## HgSbSe3, nanosheet
PBEsol+D3 results
electron affinity χ: 4.87 eV

## W4S3O5, neutral O vacancy (V_O) (site 3 of 4) in a sheet, 36-atom supercell
GGA-PBEsol results
remark: doubtful
electron affinity χ: 4.31 eV

## InAlPSb in P3m1, (11-20) surface, 6.4 Å film
GGA-PBEsol results
electron affinity χ: 4.75 eV

## CdHgSSe in R3m, (11-20) surface, 6.4 Å film
HSE06 results
electron affinity χ: 4.03 eV

## ordered AlTe0.5Se0.25S0.25, nanosheet
rSCAN results
remark: doubtful
electron affinity χ: 3.69 eV

## MgSn2O3 in Cmme, nanosheet, 1 ML
LDA results
electron affinity χ: 2.63 eV

## ordered H2Cd0.5Zn0.5O2 in P2/m, nanosheet, 1 ML
LDA results
electron affinity χ: 2.11 eV

## (11-20) HfSiC2 surface in P3m1, 6.6 Å thin film
GGA-PBEsol results
electron affinity χ: 2.99 eV

## (100) Ga3PAs2 surface in Pmn21, 5.9 Å thin film
PBEsol+D3(BJ) results
electron affinity χ: 4.84 eV

## wurtzite GaSb in P63mc, (11-20) surface, 8.6 Å film
revPBE+D3(BJ) results
electron affinity χ: 3.71 eV
measured: GaSb (zincblende, F-43m): electron affinity = 4.03 eV (298 K)

## (11-20) ordered Mg0.5Zn0.5O surface in P3m1, 9.8 Å thin film
GGA-PBE results
electron affinity χ: 3.39 eV

## (11-20) ordered GeS0.2Se0.4Te0.4 surface in R3m, 6.0 Å thin film
WC results
electron affinity χ: 4.43 eV

## GaTe, nanosheet
PBE+D3(BJ) results
electron affinity χ: 3.87 eV

## (010) NbYO4 surface in P2/c, 10.8 Å thin film
GGA-PBEsol results
electron affinity χ: 3.90 eV

## (001) scheelite-type WBaO4 surface, 9.7 Å thin film
HSE06@PBE results
electron affinity χ: 1.90 eV

## (100) In3ScTe4 surface in I-42m, 12.4 Å thin film
HSE06 results
electron affinity χ: 4.46 eV